DFT results

LDA run on monoclinic CrBi4Te7 (space group C2/m, monoclinic), +1.6% biaxial strain in the (010) plane finished: density of states within about 0.4 eV of the Fermi level = 0.300 states/eV per atom, spin polarisation near the Fermi level = 41.74 %, largest spin moment on one atom = 3.191 μB
HSE06 run on trigonal SiBi4Te7 (space group P-3m1, trigonal) finished: theoretical band gap = 0.92 eV
PBEsol run on cubic BaAsO3 (space group Fm-3m, cubic) finished: hole mass (harmonic mean over directions) = 0.616 m_e
LDA run on trigonal Al6N2P3As (space group P3m1, trigonal) finished: reflectance at 589 nm = 27.20 %, refractive index at 589 nm = 3.174, extinction coefficient at 589 nm = 0.129, refractive index at 193 nm = 1.780, extinction coefficient at 193 nm = 2.553
LDA run on orthorhombic TiBr2Cl (space group Ama2, orthorhombic) finished: magnetic moment = 0.05 μB/atom
BLYP run on tetragonal La2AsBi (space group P4/mmm, tetragonal) finished: bulk modulus = 50 GPa
SOGGA run on monoclinic Hf2Nb2C3 (space group C2/m, monoclinic) finished: density of states within about 0.2 eV of the Fermi level = 0.306 states/eV per atom
HSE06 run on tetragonal Ca2CuFeO3Se (space group P4/nmm, tetragonal) finished: magnetic moment = 0.62 μB/atom
MACE-MPA-0 (machine-learned potential) run on rhombohedral Ir3Si4 (space group R-3m, rhombohedral) finished: elastic constant C44 = 98.66 GPa, Poisson's ratio (Hill average) = 0.370, longitudinal speed of sound in a polycrystal = 5.101 km/s, transverse speed of sound in a polycrystal = 2.318 km/s, elastic Debye temperature = 312.5 K
HSE06 run on Ni2AgSn (space group Ama2), at 8 GPa finished: volume = 13.8 Å³/atom
PBEsol run on Fe4IrCoSi2 (space group P-4m2) finished: transverse speed of sound in a polycrystal = 3.091 km/s, elastic Debye temperature = 460.9 K
LDA run on tetragonal TaRu2Al2Ge (space group I4/mmm, tetragonal) finished: density of states within about 0.4 eV of the Fermi level = 0.444 states/eV per atom